Relaxed structures from a DFT study of these cases:
- an O vacancy with added H near the interface of amorphous HfO2 on monolayer MoS2
- an O vacancy near the interface of amorphous HfO2 on monolayer MoS2

They can include metastable forms and reference structures, such as a clean host or a free molecule. Learned potentials proposed many of the starting structures, and made any amorphous part.

A periodic cell (H9Hf46Mo16O95S32, charge +3), relaxed in r2SCAN+rVV10:
198
Lattice="12.6898 0 0 0 10.9897 0 0 0 19.6023" pbc="T T T"
S 7.725 1.514 1.507
S 10.949 1.518 1.531
S 9.348 4.231 1.521
S 12.537 4.236 1.539
S 6.144 4.25 1.543
S 1.427 7.001 1.529
S 7.73 7 1.5
S 10.937 6.981 1.478
S 3.015 9.773 1.541
S 9.346 9.772 1.489
S 12.552 9.771 1.489
S 1.424 1.518 1.565
S 4.564 1.525 1.564
S 2.99 4.258 1.595
S 4.556 7.023 1.573
S 6.152 9.773 1.553
Mo 9.328 0.598 3.045
Mo 9.328 6.085 3.041
Mo 10.951 8.834 3.015
Mo 2.993 0.597 3.125
Mo 6.165 0.603 3.107
Mo 12.522 0.583 3.096
Mo 1.408 3.339 3.142
Mo 4.582 3.348 3.133
Mo 7.751 3.342 3.074
Mo 10.931 3.346 3.096
Mo 2.993 6.097 3.127
Mo 6.167 6.093 3.09
Mo 12.519 6.084 3.068
Mo 1.421 8.835 3.073
Mo 4.586 8.849 3.116
Mo 7.754 8.835 3.056
S 7.765 1.518 4.636
S 10.885 1.487 4.619
S 9.332 4.274 4.631
S 1.393 7.013 4.649
S 7.769 7.015 4.615
S 10.902 7.008 4.566
S 9.368 9.729 4.561
S 12.52 9.721 4.598
S 1.392 1.492 4.687
S 4.584 1.509 4.678
S 2.999 4.275 4.706
S 6.192 4.269 4.654
S 12.497 4.278 4.664
S 4.6 7.012 4.668
S 2.989 9.742 4.665
S 6.195 9.752 4.664
H 11.36 7.734 6.599
H 8.722 9.941 6.74
H 8.831 3.457 7.131
H 3.812 2.485 7.229
O 12.087 7.706 7.242
O 11.549 10.559 7.202
O 11.725 2.396 7.339
H 6.233 5.449 7.277
Hf 10.342 1.068 7.412
O 6.808 6.213 7.446
O 8.681 10.653 7.396
O 3.261 6.517 7.515
O 2.927 2.542 7.648
O 5.192 3.962 7.841
O 8.75 2.856 7.894
O 1.81 9.908 7.881
O 4.26 9.779 8.028
O 5.129 1.177 8.061
O 1.213 4.608 8.102
Hf 3.363 4.688 8.166
Hf 2.992 0.519 8.342
Hf 12.636 6.12 8.422
Hf 12.592 9.441 8.41
O 11.217 4.768 8.532
Hf 3.211 8.145 8.626
O 7.427 8.828 8.646
Hf 6.099 10.394 8.554
Hf 6.527 2.702 8.665
Hf 0.056 3.036 8.871
O 1.184 7.671 9.021
O 1.048 1.292 9.23
O 7.404 0.81 9.296
Hf 7.097 6.839 9.252
O 10.306 0.635 9.356
O 9.13 6.332 9.439
O 5.053 7.441 9.441
O 10.695 8.771 9.458
Hf 9.048 9.9 9.476
O 7.373 4.475 9.593
Hf 9.529 4.33 9.702
O 3.526 5.083 10.119
O 3.125 0.223 10.259
O 11.243 3.034 10.376
O 12.264 6.431 10.402
O 0.433 9.783 10.37
O 5.854 2.557 10.527
O 5.707 10.386 10.498
O 0.969 3.701 10.633
O 3.019 8.188 10.729
O 8.637 2.782 10.944
O 8.494 8.457 10.926
Hf 10.193 7.25 10.999
Hf 1.151 0.576 11.21
O 6.473 6.188 11.209
Hf 0.838 7.964 11.201
Hf 10.198 1.501 11.27
Hf 4.538 6.706 11.325
O 8.747 10.92 11.282
Hf 6.82 0.934 11.418
O 10.307 5.206 11.414
Hf 6.786 4.132 11.631
Hf 2.743 3.95 11.721
Hf 4.03 10.081 11.737
Hf 12.268 4.679 11.839
O 12.023 0.793 12.129
O 1.521 5.568 12.075
O 11.649 8.182 12.107
O 2.046 2.095 12.335
O 4.828 4.37 12.327
O 5.172 8.481 12.36
O 2.112 10.268 12.458
O 4.858 0.599 12.684
Hf 8.296 9.273 12.806
O 6.875 2.413 12.988
O 9.335 7.347 13.034
O 8.178 4.672 13.05
O 1.477 7.92 13.06
O 9.794 1.69 13.246
O 7.171 10.84 13.209
O 3.729 6.549 13.281
O 12.384 3.488 13.413
O 10.013 9.821 13.485
O 12.178 6.079 13.664
O 2.73 4.073 13.767
Hf 11.183 0.392 14.136
Hf 1.778 6.121 14.114
Hf 11.086 7.946 14.105
Hf 1.381 2.521 14.29
Hf 8.539 3.004 14.28
O 6.018 5.976 14.276
Hf 5.07 7.809 14.315
Hf 5.902 0.888 14.442
Hf 8.071 6.27 14.428
O 7.211 8.308 14.383
Hf 1.616 9.473 14.409
Hf 4.627 4.53 14.549
O 12.273 9.634 14.509
O 1.798 0.514 14.754
O 3.558 9.092 14.836
O 4.724 2.466 15.093
O 10.013 6.147 15.181
Hf 11.561 4.754 15.266
O 12.476 1.695 15.393
O 0.922 4.552 15.414
O 1.289 7.574 15.423
O 7.495 1.766 15.499
O 10.204 3.221 15.45
O 7.823 4.505 15.522
O 3.368 5.776 15.603
O 5.691 10.292 15.614
O 10.194 0.518 15.805
O 9.996 8.685 15.861
O 2.26 2.578 16.199
O 5.243 7.815 16.354
O 11.994 6.507 16.487
O 7.861 6.924 16.485
O 5.287 4.45 16.621
Hf 7.069 8.878 16.615
O 1.643 9.648 16.697
Hf 1.288 0.679 16.812
Hf 3.889 9.482 16.873
Hf 11.226 2.045 17.082
Hf 4.239 2.437 17.121
Hf 10.17 7.097 17.142
O 8.085 10.518 17.089
O 11.804 4.044 17.224
O 3.352 0.504 17.346
Hf 7.218 5.049 17.348
Hf 0.809 7.717 17.331
O 12.065 0.089 17.448
Hf 1.209 3.973 17.385
Hf 10.254 10.166 17.365
Hf 7.75 1.529 17.489
Hf 3.783 5.955 17.546
O 3.064 7.887 17.837
O 5.816 1.533 17.909
O 1.607 5.908 17.948
O 11.597 8.449 17.975
O 0.528 2.182 18.071
O 7.854 3.406 18.126
O 3.251 3.963 18.111
O 5.651 9.466 18.136
O 9.735 1.219 18.201
O 9.159 5.649 18.247
O 8.926 8.519 18.236
O 5.691 6.069 18.518
H 5.822 10.344 18.512
H 9.543 4.876 18.679
H 5.865 6.819 19.101
H 8.796 8.357 19.177

A periodic cell (H9Hf46Mo16O95S32, charge -1), relaxed in r2SCAN+rVV10:
198
Lattice="12.6898 0 0 0 10.9897 0 0 0 19.6023" pbc="T T T"
S 0.006 9.731 1.41
S 7.818 1.45 1.511
S 11.031 1.463 1.544
S 6.238 4.195 1.544
S 9.448 4.158 1.497
S 12.617 4.197 1.539
S 7.808 6.942 1.506
S 1.504 6.955 1.528
S 10.989 6.965 1.512
S 3.108 9.734 1.533
S 6.243 9.735 1.533
S 9.432 9.704 1.502
S 1.495 1.474 1.564
S 4.654 1.483 1.563
S 3.092 4.22 1.577
S 4.636 6.989 1.575
Mo 9.369 5.969 3.049
Mo 11.146 8.882 3.015
Mo 6.244 0.539 3.104
Mo 9.413 0.539 3.06
Mo 12.595 0.468 3.082
Mo 3.082 0.555 3.111
Mo 1.514 3.32 3.13
Mo 4.667 3.304 3.126
Mo 7.862 3.293 3.072
Mo 11.012 3.298 3.1
Mo 3.071 6.046 3.119
Mo 6.242 6.038 3.087
Mo 12.597 6.043 3.066
Mo 1.503 8.805 3.062
Mo 4.689 8.823 3.11
Mo 7.793 8.772 3.055
S 10.964 7 4.54
S 9.448 9.645 4.547
S 1.462 1.444 4.644
S 10.976 1.442 4.649
S 7.847 1.462 4.636
S 6.28 4.213 4.648
S 12.586 4.241 4.649
S 1.476 6.973 4.635
S 7.838 6.955 4.612
S 4.667 1.467 4.673
S 3.102 4.231 4.703
S 9.426 4.197 4.659
S 4.676 6.972 4.657
S 3.078 9.705 4.652
S 6.28 9.71 4.673
S 12.664 9.673 4.668
H 8.974 10.132 6.612
H 11.464 7.417 6.655
H 8.947 3.405 7.114
H 2.338 2.018 7.314
H 6.247 5.443 7.334
O 12.156 7.501 7.336
O 11.846 10.688 7.299
O 9.094 10.759 7.343
O 12.024 2.573 7.441
Hf 10.643 1.212 7.467
O 1.533 4.691 7.623
O 6.611 6.31 7.567
O 3.559 6.636 7.608
O 5.247 3.859 7.769
O 8.894 2.839 7.908
O 4.225 9.807 7.867
O 1.848 9.785 8.006
Hf 3.543 4.758 8.227
O 5.049 1.106 8.266
Hf 3.035 0.491 8.393
O 10.993 4.975 8.374
Hf 12.586 9.281 8.379
Hf 0.926 2.897 8.503
Hf 0.046 5.845 8.538
O 7.487 8.975 8.483
Hf 6.527 2.601 8.641
Hf 3.194 8.211 8.657
Hf 5.92 10.219 8.84
O 1.249 7.494 9.083
O 7.413 0.683 9.215
O 1.057 1.08 9.277
Hf 7.136 7.045 9.254
O 10.373 0.743 9.395
O 9.045 6.404 9.41
O 10.65 8.839 9.394
Hf 9.05 10.057 9.366
O 2.929 3.139 9.509
O 7.403 4.382 9.548
Hf 9.544 4.381 9.601
O 5.22 8.059 9.581
O 0.568 4.261 9.963
O 3.61 5.531 10.125
O 3.128 0.133 10.332
O 0.375 9.689 10.345
O 12.124 6.534 10.421
O 5.885 2.528 10.51
O 11.084 3.187 10.581
O 2.999 8.26 10.791
O 8.385 8.524 10.834
O 5.733 10.56 10.778
Hf 10.145 7.341 10.924
O 8.505 2.645 10.99
O 6.446 6.211 11.084
Hf 1.099 0.471 11.202
Hf 0.807 7.918 11.178
Hf 10.251 1.553 11.291
Hf 4.553 6.914 11.311
O 8.809 10.921 11.283
Hf 7.048 1.059 11.417
Hf 2.846 3.975 11.41
O 10.185 5.33 11.379
Hf 6.778 4.152 11.547
Hf 12.119 4.686 11.676
Hf 3.999 10.133 11.878
O 1.451 5.435 11.967
O 1.73 2.274 12.057
O 11.574 8.244 12.115
O 11.987 0.736 12.171
O 4.798 4.284 12.226
O 5.213 8.564 12.469
O 2.015 10.216 12.482
Hf 8.192 9.277 12.75
O 6.788 2.427 13.024
O 8.14 4.659 13.018
O 9.219 7.377 12.977
O 1.432 7.869 13.04
O 4.481 0.573 13.066
O 3.692 6.558 13.152
O 7.085 10.874 13.173
O 9.748 1.678 13.275
O 12.253 3.55 13.357
O 9.89 9.815 13.5
O 2.729 4 13.644
O 12.122 6.12 13.622
Hf 1.738 6.061 13.995
Hf 11.116 0.345 14.131
Hf 1.272 2.574 14.133
Hf 10.991 7.928 14.058
O 5.968 5.937 14.161
Hf 8.478 3 14.281
Hf 4.994 7.743 14.339
Hf 4.584 4.455 14.438
Hf 8.005 6.268 14.386
O 7.141 8.298 14.39
Hf 1.544 9.431 14.391
Hf 5.852 0.859 14.465
O 12.194 9.576 14.526
O 1.652 0.521 14.647
O 3.507 9.08 14.819
O 4.731 2.481 15.105
O 9.947 6.153 15.122
Hf 11.511 4.762 15.176
O 12.389 1.744 15.328
O 0.885 4.544 15.306
O 10.135 3.252 15.444
O 1.301 7.515 15.381
O 7.476 1.766 15.535
O 7.753 4.511 15.492
O 3.372 5.79 15.468
O 5.655 10.26 15.659
O 10.129 0.514 15.796
O 9.883 8.687 15.858
O 2.206 2.579 16.084
O 11.937 6.529 16.408
O 5.19 7.764 16.356
O 7.805 6.902 16.46
O 5.238 4.488 16.555
Hf 7.035 8.856 16.624
O 1.589 9.658 16.628
Hf 1.228 0.703 16.705
Hf 3.85 9.496 16.845
Hf 11.173 2.066 17.035
Hf 4.181 2.448 17.077
O 11.783 4.066 17.144
Hf 10.121 7.098 17.111
O 8.03 10.506 17.118
O 3.293 0.512 17.262
Hf 1.173 3.967 17.287
Hf 7.162 5.043 17.33
Hf 0.771 7.715 17.259
O 12.025 0.1 17.374
Hf 3.756 5.972 17.445
Hf 10.206 10.168 17.36
Hf 7.693 1.52 17.52
O 1.573 5.907 17.83
O 3.005 7.895 17.774
O 5.744 1.565 17.88
O 11.546 8.457 17.911
O 0.491 2.19 17.987
O 3.195 3.982 18.021
O 7.809 3.405 18.102
O 5.594 9.38 18.137
O 9.704 1.228 18.173
O 9.116 5.639 18.203
O 8.878 8.497 18.229
O 5.619 6.015 18.489
H 9.482 4.924 18.741
H 5.79 10.159 18.677
H 8.764 8.363 19.179
H 5.733 6.592 19.258

A periodic cell (H9Hf46Mo16O95S32, charge +3), relaxed in r2SCAN+rVV10:
198
Lattice="12.6898 0 0 0 10.9897 0 0 0 19.6023" pbc="T T T"
S 7.762 1.476 1.518
S 10.986 1.479 1.545
S 9.383 4.196 1.525
S 10.976 6.947 1.487
S 1.466 6.966 1.548
S 7.763 6.966 1.51
S 9.383 9.736 1.504
S 12.588 9.736 1.508
S 1.459 1.482 1.585
S 4.597 1.49 1.584
S 3.025 4.225 1.613
S 6.176 4.219 1.553
S 12.577 4.201 1.55
S 4.588 6.988 1.592
S 3.048 9.736 1.56
S 6.185 9.735 1.565
Mo 9.365 6.05 3.047
Mo 10.986 8.795 3.03
Mo 12.556 0.548 3.116
Mo 3.025 0.558 3.145
Mo 6.204 0.565 3.119
Mo 9.365 0.564 3.062
Mo 4.618 3.319 3.149
Mo 7.786 3.308 3.081
Mo 10.967 3.311 3.103
Mo 12.554 6.048 3.081
Mo 6.203 6.059 3.104
Mo 1.455 8.8 3.094
Mo 4.62 8.813 3.134
Mo 7.789 8.799 3.069
Mo 1.444 3.304 3.16
Mo 3.027 6.061 3.151
S 7.8 1.486 4.647
S 10.92 1.461 4.636
S 9.368 4.239 4.635
S 7.808 6.978 4.626
S 10.936 6.965 4.58
S 9.401 9.691 4.573
S 12.55 9.686 4.616
S 1.429 1.457 4.71
S 4.622 1.477 4.686
S 3.035 4.236 4.73
S 6.232 4.236 4.666
S 12.528 4.243 4.673
S 1.423 6.977 4.671
S 4.638 6.977 4.686
S 3.023 9.703 4.684
S 6.232 9.716 4.678
H 11.287 7.92 6.661
H 8.867 10.002 6.713
H 4.969 1.488 6.959
H 8.933 3.507 7.145
O 12.047 7.82 7.249
O 11.659 10.632 7.21
O 11.867 2.468 7.349
H 6.198 5.511 7.287
O 8.865 10.691 7.392
Hf 10.476 1.14 7.454
O 6.784 6.26 7.479
O 3.374 6.521 7.568
O 5.219 3.924 7.825
O 5.124 1.239 7.89
O 8.819 2.909 7.906
O 1.808 9.877 7.875
O 1.237 4.815 7.975
O 4.213 9.879 8.031
O 2.529 2.62 8.111
Hf 3.392 4.645 8.175
Hf 2.838 0.562 8.39
Hf 12.536 6.156 8.364
O 11.138 4.808 8.454
Hf 12.601 9.501 8.492
Hf 3.178 8.18 8.59
O 7.45 8.883 8.589
Hf 6.065 10.319 8.609
Hf 6.641 2.814 8.69
Hf 0.506 2.979 8.683
O 1.154 7.675 8.998
O 7.326 0.829 9.195
O 0.865 1.02 9.25
Hf 7.115 6.882 9.278
O 10.351 0.655 9.381
O 9.135 6.364 9.427
Hf 9.076 9.939 9.447
O 5.106 7.63 9.451
O 10.7 8.799 9.479
O 7.39 4.526 9.596
Hf 9.577 4.354 9.687
O 3.578 5.105 10.131
O 3.119 0.282 10.279
O 11.241 3.101 10.439
O 12.228 6.391 10.372
O 5.857 2.583 10.491
O 1.012 3.649 10.544
O 0.452 9.713 10.472
O 5.719 10.42 10.531
O 2.99 8.198 10.693
O 8.575 2.734 10.882
O 8.453 8.463 10.887
Hf 10.173 7.259 11.004
O 6.423 6.194 11.193
Hf 0.831 7.863 11.193
O 8.732 10.94 11.242
Hf 1.115 0.537 11.265
Hf 10.222 1.55 11.259
Hf 4.501 6.793 11.27
Hf 6.869 0.986 11.401
O 10.279 5.228 11.428
Hf 6.764 4.149 11.645
Hf 2.763 3.949 11.72
Hf 12.239 4.604 11.738
Hf 4.029 10.137 11.768
O 1.479 5.543 12.027
O 11.641 8.143 12.108
O 12.006 0.791 12.161
O 2.016 2.109 12.337
O 4.83 4.25 12.374
O 5.135 8.517 12.378
O 2.141 10.292 12.502
O 4.838 0.656 12.694
Hf 8.258 9.277 12.776
O 6.891 2.42 12.979
O 8.168 4.681 13.043
O 9.298 7.359 13.019
O 1.491 7.923 13.045
O 9.778 1.709 13.233
O 3.712 6.519 13.196
O 7.152 10.853 13.183
O 12.371 3.519 13.393
O 9.976 9.824 13.458
O 12.185 6.111 13.697
O 2.698 4.088 13.763
Hf 11.141 0.382 14.136
Hf 1.74 6.118 14.084
Hf 11.062 7.938 14.095
Hf 1.349 2.53 14.285
Hf 8.534 3.02 14.284
O 5.999 5.956 14.254
Hf 5.019 7.767 14.306
Hf 5.9 0.901 14.436
Hf 8.046 6.284 14.422
O 7.168 8.309 14.36
Hf 1.595 9.469 14.413
Hf 4.608 4.509 14.535
O 12.246 9.627 14.496
O 1.763 0.516 14.759
O 3.542 9.088 14.837
O 4.707 2.462 15.099
O 9.992 6.163 15.167
Hf 11.552 4.773 15.254
O 12.443 1.708 15.381
O 10.192 3.239 15.447
O 0.91 4.559 15.416
O 1.276 7.569 15.415
O 7.484 1.783 15.499
O 7.806 4.519 15.52
O 3.382 5.833 15.554
O 5.674 10.321 15.62
O 10.157 0.531 15.804
O 9.963 8.7 15.857
O 2.237 2.581 16.194
O 5.231 7.825 16.34
O 11.97 6.514 16.49
O 7.837 6.936 16.474
O 5.264 4.458 16.613
Hf 7.048 8.892 16.591
O 1.622 9.651 16.691
Hf 1.265 0.683 16.807
Hf 3.875 9.49 16.866
Hf 11.205 2.058 17.074
Hf 4.218 2.436 17.121
Hf 10.147 7.111 17.136
O 8.06 10.529 17.098
O 11.787 4.053 17.221
O 3.329 0.508 17.35
Hf 7.194 5.06 17.342
Hf 0.789 7.723 17.317
O 12.04 0.096 17.433
Hf 1.187 3.976 17.384
Hf 10.228 10.175 17.364
Hf 7.732 1.541 17.49
Hf 3.765 5.966 17.517
O 3.053 7.895 17.829
O 5.797 1.547 17.917
O 1.595 5.916 17.929
O 11.575 8.461 17.968
O 0.506 2.184 18.069
O 7.83 3.42 18.126
O 3.232 3.975 18.097
O 5.637 9.46 18.131
O 9.716 1.235 18.203
O 9.136 5.662 18.242
O 8.906 8.527 18.236
O 5.663 6.083 18.511
H 5.814 10.334 18.514
H 9.522 4.885 18.666
H 5.832 6.858 19.061
H 8.774 8.359 19.176

A periodic cell (H9Hf46Mo16O95S32, charge +3), relaxed in r2SCAN+rVV10:
198
Lattice="12.6898 0 0 0 10.9897 0 0 0 19.6023" pbc="T T T"
S 7.774 1.479 1.516
S 10.999 1.485 1.54
S 9.398 4.201 1.52
S 12.59 4.206 1.544
S 1.48 6.972 1.542
S 7.776 6.972 1.505
S 10.989 6.952 1.481
S 9.398 9.742 1.499
S 12.601 9.742 1.501
S 1.474 1.487 1.58
S 4.611 1.495 1.58
S 3.04 4.229 1.61
S 6.189 4.223 1.55
S 4.601 6.996 1.588
S 3.063 9.744 1.556
S 6.198 9.744 1.564
Mo 9.38 6.055 3.042
Mo 11.001 8.799 3.024
Mo 3.041 0.567 3.142
Mo 6.214 0.574 3.12
Mo 9.379 0.569 3.059
Mo 12.569 0.554 3.11
Mo 4.63 3.319 3.146
Mo 7.803 3.311 3.075
Mo 10.98 3.316 3.098
Mo 3.041 6.068 3.145
Mo 6.215 6.067 3.098
Mo 12.568 6.054 3.074
Mo 1.468 8.806 3.087
Mo 4.633 8.82 3.131
Mo 7.803 8.805 3.064
Mo 1.456 3.309 3.153
S 7.815 1.491 4.644
S 10.936 1.467 4.633
S 9.383 4.244 4.631
S 7.823 6.984 4.619
S 10.951 6.969 4.577
S 9.416 9.696 4.568
S 12.564 9.694 4.609
S 1.441 1.464 4.704
S 4.634 1.481 4.696
S 3.043 4.242 4.725
S 6.25 4.241 4.654
S 12.542 4.249 4.667
S 1.435 6.984 4.663
S 4.649 6.983 4.681
S 3.035 9.71 4.68
S 6.247 9.722 4.674
H 11.312 8.055 6.651
H 8.867 9.974 6.725
H 4.811 3.123 7.02
H 8.871 3.44 7.142
H 6.206 5.509 7.112
O 12.069 7.902 7.231
O 11.703 10.672 7.198
O 11.812 2.524 7.386
O 6.705 6.264 7.439
O 8.888 10.666 7.4
Hf 10.472 1.132 7.458
O 5.098 3.812 7.647
O 3.304 6.543 7.558
O 8.792 2.841 7.907
O 1.865 9.916 7.916
O 1.157 4.83 8.031
O 4.246 9.832 7.964
O 5.109 1.206 8.118
O 2.514 2.646 8.108
Hf 3.219 4.714 8.202
Hf 12.444 6.206 8.345
Hf 3.005 0.61 8.37
O 10.985 4.936 8.371
Hf 12.652 9.57 8.508
Hf 3.147 8.217 8.593
O 7.448 8.873 8.604
Hf 6.037 10.338 8.63
Hf 6.619 2.599 8.724
Hf 0.479 2.921 8.722
O 1.119 7.705 8.996
O 7.427 0.781 9.244
Hf 7.049 6.883 9.233
O 0.856 0.999 9.253
O 10.374 0.632 9.388
O 5.07 7.639 9.444
O 7.296 4.449 9.525
O 9.03 6.355 9.476
O 10.694 8.77 9.478
Hf 9.072 9.927 9.466
Hf 9.513 4.361 9.645
O 3.563 5.107 10.115
O 3.134 0.284 10.28
O 11.257 3.114 10.353
O 12.211 6.373 10.356
O 5.867 2.521 10.533
O 0.444 9.719 10.508
O 1.026 3.62 10.561
O 5.742 10.415 10.564
O 2.971 8.206 10.693
O 8.583 2.749 10.886
O 8.456 8.483 10.919
Hf 10.147 7.248 11.007
Hf 10.238 1.567 11.242
O 6.398 6.177 11.156
Hf 0.81 7.854 11.189
Hf 1.132 0.54 11.261
Hf 4.489 6.816 11.275
O 8.768 10.945 11.281
O 10.268 5.206 11.399
Hf 6.897 0.957 11.465
Hf 6.757 4.138 11.617
Hf 2.765 3.942 11.736
Hf 12.233 4.598 11.717
Hf 4.035 10.148 11.777
O 1.472 5.543 12.015
O 11.629 8.121 12.107
O 12.018 0.817 12.155
O 2.04 2.105 12.355
O 4.824 4.232 12.362
O 5.125 8.508 12.383
O 2.155 10.303 12.514
O 4.858 0.64 12.728
Hf 8.277 9.272 12.803
O 6.894 2.416 12.994
O 8.15 4.681 13.032
O 9.298 7.351 13.03
O 1.483 7.928 13.039
O 9.788 1.72 13.223
O 3.703 6.511 13.188
O 7.175 10.847 13.235
O 12.372 3.519 13.377
O 10 9.816 13.469
O 12.185 6.107 13.694
O 2.694 4.094 13.769
Hf 11.147 0.389 14.127
Hf 1.732 6.12 14.078
Hf 11.071 7.933 14.102
O 5.993 5.948 14.246
Hf 1.347 2.53 14.288
Hf 8.533 3.021 14.278
Hf 5.01 7.754 14.316
Hf 8.041 6.277 14.421
O 7.158 8.3 14.368
Hf 1.6 9.472 14.411
Hf 5.902 0.898 14.472
Hf 4.608 4.503 14.535
O 12.253 9.628 14.5
O 1.762 0.518 14.767
O 3.545 9.087 14.844
O 4.703 2.459 15.108
Hf 11.55 4.771 15.248
O 9.986 6.153 15.169
O 12.441 1.712 15.38
O 10.192 3.237 15.444
O 0.907 4.558 15.414
O 1.284 7.571 15.411
O 7.491 1.788 15.51
O 7.802 4.515 15.518
O 3.388 5.841 15.547
O 5.666 10.319 15.65
O 10.161 0.529 15.797
O 9.953 8.695 15.856
O 2.234 2.583 16.198
O 5.229 7.816 16.347
O 11.967 6.528 16.469
O 7.835 6.928 16.476
O 5.261 4.458 16.611
Hf 7.049 8.883 16.603
O 1.623 9.652 16.694
Hf 1.263 0.684 16.811
Hf 3.876 9.493 16.874
Hf 11.202 2.06 17.071
Hf 4.212 2.44 17.13
Hf 10.143 7.107 17.133
O 8.058 10.528 17.095
O 11.782 4.061 17.218
Hf 7.193 5.056 17.343
Hf 0.787 7.728 17.312
O 12.039 0.097 17.431
O 3.325 0.511 17.359
Hf 1.182 3.98 17.383
Hf 10.227 10.174 17.358
Hf 7.73 1.539 17.5
Hf 3.765 5.972 17.514
O 3.051 7.896 17.833
O 5.794 1.553 17.918
O 1.589 5.922 17.92
O 11.569 8.459 17.965
O 0.497 2.189 18.068
O 7.834 3.419 18.129
O 3.228 3.983 18.097
O 5.639 9.435 18.146
O 9.717 1.232 18.2
O 9.133 5.661 18.244
O 8.898 8.524 18.232
O 5.662 6.08 18.51
H 5.823 10.298 18.549
H 9.519 4.885 18.671
H 5.831 6.859 19.055
H 8.764 8.356 19.172
